First-principles data

compound	space group	system	functional	remark	energy relative to the ordered Pmm2 structure [meV per atom]
Nb4CN3	#12	ordered, space group C2/m	PET-MAD-S 1.6 (machine-learned potential)	-	3.780
Pb2ZrGeO6	I4mm	Amm2 order with 100% unlike pairs	vdW-DF-cx	doubtful: it includes the strain energy of another functional's geometry	-45.48
GaAlPBi	#6	-	PET-OMat-S (machine-learned potential)	-	20.31
InGaPSb	I-4m2	-	PET-OMAD-S (machine-learned potential)	-	5.994
TaMo3As4	#187	-	r2SCAN+rVV10	doubtful: it includes the strain energy of another functional's geometry	-14.12
Pb2ZrTiO6	Amm2	-	MACE-MPA-0 (machine-learned potential)	-	4.562
Ga3AlSb4	Fmm2	-	LDA	-	0.404
YSc2AlN4	#47	-	PET-OMat-S (machine-learned potential)	-	-52.72
In2PSb	#115	P-4m2 ordered phase, 67% dissimilar pairs	PBE	-	3.522
In3AlP2As2	#25	ordered, space group Pm	r²SCAN	-	-2.683
W2S3Se	#26	-	GFN1-xTB (tight binding)	-	-0.047
Ba2HfTiO6	#123	-	PBEsol	doubtful: the cells may differ in a second way, such as a distortion that only some of them made, so their differences needn't come from the stated change	5.297